Task: estimate the PBEsol on HSE06 geometries result for the B_Mg-Ti_Mg associate in periclase (magnesia) (charge 0, spin 3/2, about C1 symmetry, nucleus: Ti with 6 O at 2.08 to 2.26 Å, part of the defect and with the most spin) (remark: transition-metal guests' couplings missed their lab check; a state with opposed spins is lower; the ground state is unsure; the orbital term is left out, and may be large).
Answer: ⁴⁷Ti anisotropic hyperfine coupling b (A∥ = a + 2b) -4.59 MHz

Q: What does r²SCAN on HSE06 geometries give for a Ti_i center in ZB gallium(III) arsenide (charge +1, spin 3/2, about Td symmetry, nucleus: Ti with 4 Ga at 2.63 Å and 6 As at 2.85 Å, part of the defect and with the most spin) (remark: transition-metal guests' couplings missed their lab check; the orbital term is left out, and may be large; in a test radical the isotropic part was over 25% off the all-electron value)?
A: The ⁴⁷Ti anisotropic hyperfine coupling b (A∥ = a + 2b) is 0.00 MHz.

Task: estimate the HSE06 result for the Ti_Hf-H_i associate in hafnium dioxide (Pca2_1, No. 29) (charge -2, spin 1/2, about C1 symmetry, nucleus: Ti with 7 O at 2.08 to 2.47 Å, part of the defect and with the most spin) (remark: transition-metal guests' couplings missed their lab check; the electron may be partly the host's own; the orbital term is left out, and may be large).
Answer: ⁴⁷Ti anisotropic hyperfine coupling b (A∥ = a + 2b) 16.8 MHz

Q: What does HSE06 give for a Ta_Ti center in rutile titania (charge 0, spin 1/2, about C2v symmetry, nucleus: Ti with 6 O at 1.86 to 2.03 Å, 2.86 Å from the atom with the most spin, the higher in isotropic coupling's size of 2 such) (remark: hardly checked against measurements for such a metal; the defect's images may have set the spin's place; the orbital term is left out, and may be large)?
A: The ⁴⁷Ti anisotropic hyperfine coupling b (A∥ = a + 2b) is -1.02 MHz.

Task: estimate the PBEsol on HSE06 geometries result for the Ti_Hf-Y_Zr associate in ordered Hf0.5Zr0.5O2 (Pc, No. 7) (polar orthorhombic phase, Hf and Zr in alternate (001) planes, charge 0, spin 1/2, about C1 symmetry, nucleus: Ti with 7 O at 1.93 to 2.29 Å, part of the defect, 2.03 Å from the atom with the most spin) (remark: transition-metal guests' couplings missed their lab check; a lower, rearranged state exists; the orbital term is left out, and may be large).
Answer: ⁴⁷Ti anisotropic hyperfine coupling b (A∥ = a + 2b) -0.11 MHz

Q: What does DD-PBE0 on HSE06 geometries give for the Hf_Al-Ti_Al associate in wurtzite aluminium nitride (P6_3mc, No. 186) (charge 0, spin 1, about C1 symmetry, nucleus: Ti with 4 N at 1.99 to 2.11 Å, part of the defect and with the most spin) (remark: transition-metal guests' couplings missed their lab check; the orbital term is left out, and may be large)?
A: The ⁴⁷Ti anisotropic hyperfine coupling b (A∥ = a + 2b) is -7.54 MHz.

Task: estimate the DD-PBE0 on HSE06 geometries result for a Ti_Hf center in hafnon (hafnium orthosilicate) (charge -1, spin 1/2, about D2d symmetry, nucleus: Ti with 8 O at 2.12 to 2.27 Å, part of the defect and with the most spin) (remark: transition-metal guests' couplings missed their lab check; the orbital term is left out, and may be large).
Answer: ⁴⁷Ti anisotropic hyperfine coupling b (A∥ = a + 2b) 19.0 MHz

Task: estimate the HSE06 result for the Ge_Ga-Ti_Ga associate in β-gallia (charge +1, spin 1/2, on the Ga site with 4 O at a mean 1.84 Å and the Ga site with 6 O at a mean 2.00 Å, about C1 symmetry, nucleus: Ti with 6 O at 1.96 to 2.13 Å, part of the defect and with the most spin) (remark: transition-metal guests' couplings missed their lab check; the orbital term is left out, and may be large).
Answer: ⁴⁷Ti anisotropic hyperfine coupling b (A∥ = a + 2b) 17.6 MHz